Simulation summary

a-HfO2 (6.7 OH/nm²), reaction C6H9* + H2O → BuCCH + OH* at a full inhibitor layer of 1-hexyne (bound by BuCCH + OH* → C6H9* + H2O; 5.0 per nm²), 1.19 nm² supercell by r2SCAN+rVV10 (remark: one patch of a glass that a learned potential made; other bonds change too; the reference surface relaxed to a lower form) → length of the new O-Hf bond in the product 2.00 Å